Calculations on Ir3Ta in #221 (L12 structure) with r2SCAN yield a Bader charge of Ir on the site with 8 Ir and 4 Ta neighbors of -0.59 e and a Bader atomic charge on Ta, site with 12 Ir neighbours of 1.78 e.
With rev-vdW-DF2, we obtain for the reaction Rh(acac)(CO)2* → Rh(acac)(CO)* + CO* on Rh(211) precovered with 5.6 CH3 per nm² (1.78 nm² cell, acac: acetylacetonate) (remark: this method missed its lab check on clean surfaces' barriers) a reaction barrier measured from the adsorbed reactant of 0.16 eV, a transition-state energy relative to the gas-phase reactant of -2.19 eV and a transition-state energy relative to that on the clean surface, both referenced to the gas phase of 1.82 eV.
Calculations on a substitutional Sb impurity at the C site in HfC in #225 with r2SCAN (remark: not checked against measurements) yield a heat of solution of antimony (references: bulk Sb, diamond-phase carbon) of 6.28 eV.
With PBEsol on HSE06 geometries, we obtain for a Cl–Hf defect pair (Cl_O–Hf_Zr) in monoclinic ZrO2 in #14 (charge 0, spin 1/2, on the O site with 3 Zr at a mean 2.09 Å, about C1 symmetry, nucleus: Zr with 6 O at 2.10 to 2.27 Å and 1 Cl at 2.44 Å, with the most spin) (remark: hardly checked against measurements for such a metal; much of the isotropic part may be the PAW potential's error; the isotropic part is numerically unsure by about 3 MHz; the orbital term is left out, and may be large; the isotropic part lacks core polarization) a ⁹¹Zr isotropic hyperfine coupling constant of 35.7 MHz.
With r2SCAN ΔSCF on r2SCAN+rVV10 geometries, we obtain for an N atom (bonded to 2 C and Sn, and to Ge of the surface; one of 2 alike) of intact adsorbed Sn(NMe2)4 on bare Ge(100), with buckled dimers (p(2×2)) (coverage 0.78 per nm²) (remark: not checked against measurements; at best metastable, as a reacted form is lower) an initial-state N 1s binding-energy shift vs. N bound to 2 C and Sn in gas-phase TDMASn of 3.07 eV.
With rev-vdW-DF2 on r2SCAN+rVV10 geometries, we obtain for one H2O molecule in ZrSiO4 with an amorphous structure (at one cell's bottleneck, in a ring of 1 Zr, 6 Si and 7 O atoms, centred 1.88 Å from the nearest atom of the undisturbed glass, closest contact H to O 1.92 Å) (remark: not checked against measurements; a learned potential made the glass; for the intact gas, which may also react with the glass; a lower path may be missing) a permeation energy barrier ΔE_perm (top of the easiest pathway through the glass, with the free gas as zero) of 0.58 eV and an activation energy for diffusion, from the most stable site to the top of the easiest path through the glass of 1.62 eV.
With HSE06 on r2SCAN geometries, we obtain for an O atom (bonded to 2 In and 1 Ga; 3.73 Å from the defect) at interstitial H (charge +1; as a hydroxyl; nearest metals Ga at 2.5 Å, In at 2.6 Å, Ga at 2.7 Å, Ga at 2.8 Å and In at 3.2 Å) in amorphous In-Ga oxide (In:Ga = 1:2) (remark: such values missed their lab check; a learned potential made the glass) a C_Q(¹⁷O) of 5.48 MHz.
With r2SCAN molecular dynamics, we obtain for the recoil ejection of Hf from the surface of reconstructed bare monoclinic HfO2(001) with O then replaced by 2 F at 2.8 per nm² (kick along the outward normal to the Hf atom, which has 4 Hf-O and 2 Hf-F bonds to the surface and lies 1.21 Å below the highest atom, 1.06 nm² cell at 0 K, one trajectory after a recoil of 17.24 eV, the departing fragment being the kicked atoms with any ligands that hung on them, less any that have broken away) a F_restore on the departing fragment, t = 13.74 fs of 6.82 eV/Å, a F_restore on the departing fragment, t = 25.52 fs of 6.04 eV/Å, a F_restore on the departing fragment, t = 41.54 fs of 5.93 eV/Å, a F_restore on the departing fragment, t = 58.96 fs of 5.03 eV/Å, a F_restore on the departing fragment, t = 79.94 fs of 4.56 eV/Å and a F_restore on the departing fragment, t = 109.33 fs of 0.22 eV/Å.
Calculations on wurtzite ZnS with Mg on 33.3% of the cation sites (stress-free, one quasi-random Zn32Mg16S48 cell) with PBEsol (remark: not checked against measurements) yield a lattice parameter a of 3.859 Å and a lattice parameter c of 6.293 Å.
With optB88-vdW on rev-vdW-DF2 geometries, we obtain for an ordered monolayer of the carboxylic acid C12H24O3 (R-COOH → RCOO* + H*, R = 11-hydroxyundecyl, H* on a surface anion) on clean rutile SnO2 (110) surface (3.11 molecules per nm², 2 per cell) (remark: not checked against measurements; sensitive to the slab's thickness) a reaction energy per molecule relative to the uncoated surface and gas-phase molecules (negative = favorable) of -3.71 eV.
Calculations on hydrolysis of the B-O bond in B(OH)2-OSi(OH)3 (a borosilicate glass cluster model) by water in aqueous solution (1 further explicit water, in pure water, associative path) with DLPNO-CCSD(T)/CBS//B3LYP-D4 plus ωB97M-V/SMD solvation (remark: this method missed its lab check; the change with temperature is unreliable) yield a decadic logarithm of the Eyring–Polanyi rate per bond in s⁻¹ at 80 °C in neat water of -2.0 and a decadic logarithm of the Eyring–Polanyi rate per bond in s⁻¹ at 160 °C in neat water of -0.8.
Calculations on an oxygen divacancy (V_O–V_O) in alpha-quartz SiO2 in #154 (net spin 0 μB at charge 0 and 1 μB at charge -1, in a metastable form at charge 0) with HSE06 (remark: such values missed their lab check) yield a Franck–Condon energy EFC in final charge state 0, from the ground-state geometry of initial charge state -1 of 1.31 eV, a Huang–Rhys S of the final charge state 0 after a vertical transition at the geometry of charge state -1 of 43, an effective phonon frequency ħΩ for charge state 0 in the 0/-1 configuration coordinate diagram of 24 meV, a Franck–Condon energy EFC in final charge state -1, from the ground-state geometry of initial charge state 0 of 1.37 eV, a Huang–Rhys S of the final charge state -1 after a vertical transition at the geometry of charge state 0 of 43 and an effective phonon frequency ħΩ for charge state -1 in the 0/-1 configuration coordinate diagram of 26 meV.
Calculations on the reaction Ni* + 2 Htfac(g) → Ni(tfac)2(g) + H2(g) (tfac = trifluoroacetylacetonate) at the added Ni atom (originally bonded to 3 Ni) on Ni(111) carrying one adatom (1.30 nm² cell) with rev-vdW-DF2//r2SCAN+rVV10 (remark: not checked against measurements; another spin state is close in energy) yield an overall energy of reaction per atom etched of -0.64 eV.
Calculations on an intermediate of the gas-phase insertion Ru(CH3)Cp(CO)2 + SiF2 → Ru(SiF2CH3)Cp(CO)2 (singlet, with both the old and the new bonds) with ωB97M-V//ωB97X-D3(BJ) (ωB97X-V for some structures) (remark: not checked against measurements) yield a ΔH(298 K) relative to separated reactants of 46.6 kJ mol⁻¹.
Calculations on an O atom (neighbours In at 2.06 Å (which has 4 O), In at 2.21 Å (5 O), In at 2.21 Å (6 O), In at 2.37 Å (6 O); 2.76 Å from the defect) at an O vacancy (charge +2; the missing O was bonded to 4 In; nearest metals In at 2.2 Å, In at 2.4 Å, In at 2.5 Å, In at 2.5 Å and In at 3.0 Å) in In-Ga-Zn oxide (amorphous, 3:2:1 metal atomic ratio) (1 eV broadening, energy scale calibrated to ZnO's measured peak) with LAK with a full core hole on r2SCAN geometries (remark: such values missed their lab check; a learned potential made the glass) yield a photon energy at which the O K-edge absorption cross section first reaches 0.25 Mb of 530.45 eV, an O K-edge absorption centroid position in the 528–548 eV window of 538.05 eV, a photon energy of the 1st of 3 absorption maxima at the oxygen K edge of 533.6 eV, an O K-edge absorption peak energy (2nd of 3 peaks) of 537.7 eV and a hν at O K-edge XAS peak 3 of 3 of 545.0 eV.
Calculations on Ti-doped InGaZnO4 (R3m, 4% of Zn sites, 4.9×10²⁰ cm⁻³) (crystal with Ga and Zn in separate layers, periodic array of neutral dopants, at the undoped r2SCAN lattice, site symmetry 3m) with r2SCAN (remark: not checked against measurements) yield a mean bond distance between the titanium atom and its first neighbours of 1.857 Å, a minimum nearest-neighbor bond length d_min of Ti of 1.856 Å, a length of the longest bond between titanium and its nearest neighbours of 1.858 Å, a Ti displacement from the substitutional site of 0.04 Å and a mean radius R1 of the replaced atom's first coordination shell in the dopant-free host of 1.987 Å.
With DD-RSH-CAM, we obtain for H in an interstitial position in Zn4SeS3 in #215 (an ordered alloy) a d_min(H–S), q = +1 of 1.34 Å and a d_min(H–Zn), q = -1 of 1.90 Å.
With r2SCAN+rVV10, we obtain for Sn on Ge's site in Ge4Se3S in P-1 (an ordered alloy, on the 2i site with 1 S + 2 Se neighbours at a mean 2.53 Å) a Bader charge on Sn for defect charge state q = 0 of 0.95 e.
With r2SCAN+rVV10, we obtain for a short-circuited W(110)/Hf0.5Zr0.5O2(001)/W(110) capacitor with a polar Pca2_1 film (8 cation planes thick, ordered alloy, bcc W strained to fit the film, abrupt single-domain model, polarization counted from cubic fluorite, with Ti in place of the metal of the electrode's first plane at its top interface, polarized toward the top interface, at the interface that the polarization points toward) (remark: not checked against measurements; the film reconstructed here) a 2D density of Hf(film)···Ti(electrode) close contacts of 12.6 per nm², a d_min(Hf_film–Ti_electrode) of 3.01 Å and an average contact length d_avg from hafnium in the film to titanium in the electrode of 3.22 Å.
With PBEsol on HSE06 geometries, we obtain for a Zn–H defect pair (Zn_Ga–H_i) in monoclinic Ga2O3 (charge +1, spin 1/2, on the Ga site with 4 O at a mean 1.84 Å, about C1 symmetry, nucleus: Ga with 4 O at 1.81 to 1.86 Å, 3.3 Å from the atom with the most spin) (remark: the isotropic part lacks core polarization) a ⁶⁹Ga isotropic hyperfine coupling of -28.6 MHz and a ⁶⁹Ga anisotropic hyperfine parameter b (A∥ = a + 2b) of 0.77 MHz.
With binary-encounter-Bethe (BEB) theory on G0W0 levels//ωB97X-D3(BJ), we obtain for gaseous GeH(NH2)2 (name: diamidohydridogermanium) (remark: not checked against measurements) an electron-impact TICS at 50 eV of 9.60 Å², an electron-impact TICS at 70 eV of 9.94 Å², an electron-impact TICS at 100 eV of 9.51 Å², an electron-impact TICS at 200 eV of 7.37 Å², an electron-impact TICS at 500 eV of 4.25 Å² and an electron-impact TICS at 1000 eV of 2.56 Å².
Calculations on aqueous Ge(OH)F2-OSiH3 (before any attack on the bond shown by the dash) with ωB97M-V/SMD//B3LYP-D4 yield a Wiberg index of the scissile Ge–O bond to the leaving group of 0.81, an IAO atomic charge at the Ge centre of 1.94 e, an IAO-derived partial atomic charge on the O being displaced of -0.97 e, a HOMO eigenvalue of -11.454 eV and an E(LUMO) (may correspond to a diffuse state) of 0.320 eV.
With TASK on r2SCAN+rVV10 geometries, we obtain for a short-circuited Pt(001)/BaTiO3(001)/Pt(001) capacitor with a tetragonal P4mm film (17 cation planes thick, ending in BaO, fcc Pt strained to fit the film, abrupt single-domain model, with Ca in place of all the outermost cations at its top interface, polarized away from the top interface, reached by spontaneous reversal from the opposite polarity) (remark: not checked against measurements) a shift of the top interface's electron barrier from the stoichiometric interface's (with the stoichiometric capacitor polarized the opposite way) of -0.14 eV.
Calculations on N on O's site in amorphous In-Zn oxide (In:Zn = 1:2) (Fermi level at the conduction band minimum, against ½N2 and ½O2) with HISS (remark: a learned potential made the glass; not checked against measurements, and a related check on crystals missed) yield a SD of E_form over sites (charge state +1) of 0.50 eV.